Simulation summary

uncovered (111) face of copper, S atom (bonded to 2 C, and to 2 Cu of the surface) of intact adsorbed Et2S, surface coverage 1.14 nm⁻² / RPBE ΔSCF on r²SCAN+rVV10 geometries (remark: its lab check passed, but had no case like this) / binding energy of the S 2p3/2 photoemission line (zero at the Fermi level, calibrated using one measured line): 163.69 eV
hydroxylated anatase TiO2(001) at a terminal OH coverage of 4.7 nm⁻², S atom (bonded to H and C, and to Ti of the surface) of intact adsorbed MeSH, surface coverage 0.78 nm⁻² / HSE06 ΔSCF on r²SCAN+rVV10 geometries (remark: its lab check passed, but had no case like this; the real surface's full reconstruction is left out) / S 2p3/2 binding energy (referenced to the vacuum level of the adsorbate-free surface, calibrated to one measured line): 169.31 eV
clean (001) face of HfO2 in the monoclinic phase, S atom (bonded to 2 H, and to Hf of the surface; donating an H bond to O) of intact adsorbed H2S, surface coverage 0.95 nm⁻² / HSE06 ΔSCF on r²SCAN+rVV10 geometries (remark: its lab check passed, but had no case like this; the surface is metastable, as it has a lower form; at best metastable, as a reacted form is lower) / S 2p3/2 binding energy (referenced to the vacuum level of the adsorbate-free surface, calibrated to one measured line): 169.58 eV